Computed values

## TiSiO<sub>4</sub> (I4<sub>1</sub>md)
PBEsol+U results
electron effective mass: 2.38 m_e

## high tridymite (SiO<sub>2</sub>), uniaxially strained by +2.4% along [11-20]
LDA results
electron effective mass: 0.60 m_e
expt.: SiO2 (amorphous): electron mass 0.5 m_e (film, tunnelling effective mass, thermally grown thin oxide, Fowler-Nordheim tunnelling)

## GeSi<sub>3</sub>O<sub>8</sub> (Pmmm), biaxially strained by +2.4% in the (001) plane
vdW-DF-cx results
electron effective mass: 0.36 m_e

## Hf<sub>3</sub>ZrSe<sub>8</sub> (P-4m2)
PBE results
remark: doubtful: the gap is so narrow that the bands may be inverted
electron effective mass: 0.45 m_e

## Sn<sub>2</sub>Ge<sub>3</sub>Te<sub>5</sub> (C2/m)
rev-vdW-DF2 results
remark: doubtful
electron effective mass: 0.09 m_e

## Pb<sub>2</sub>ZrTiO<sub>6</sub> (Pmm2), uniaxially strained by -0.75% along [100]
PBEsol results
remark: doubtful
electron effective mass: 1.02 m_e

## Na<sub>2</sub>GeO<sub>3</sub> (Cmc2<sub>1</sub>)
r²SCAN results
electron effective mass: 0.43 m_e

## MgZn<sub>7</sub>O<sub>8</sub> (R3m), biaxially strained by -1.5% in the (10-10) plane
PBE results
electron effective mass: 0.16 m_e

## SnSiO<sub>4</sub> (F-43m), under an applied pressure of 1.5 GPa
PBEsol results
electron effective mass: 0.49 m_e

## Ga2Al2SnO8 (C2/m), -1% biaxial strain in the (100) plane
PBEsol results
electron effective mass: 0.32 m_e

## LiNbO3-type NiTiO<sub>3</sub>
PBEsol results
electron effective mass: 3.14 m_e

## Cu2Cd3P10 (R3m), +0.5% uniaxial strain along [1-100]
WC results
remark: doubtful
electron effective mass: 0.23 m_e

## GaB<sub>7</sub>N<sub>8</sub> (Imm2), under an applied pressure of 1.5 GPa
GFN1-xTB (tight binding) results
remark: doubtful: the gap is so narrow that the bands may be inverted
electron effective mass: 0.77 m_e

## Al<sub>3</sub>AsSb<sub>2</sub> (Cm)
RPBE results
electron effective mass: 0.11 m_e

## LiHgPO4 (Pnma, #62)
PBEsol results
electron effective mass: 0.42 m_e

## calomel (HgCl), biaxially strained by +1% in the (100) plane
r2SCAN+D3(BJ) results
electron effective mass: 0.66 m_e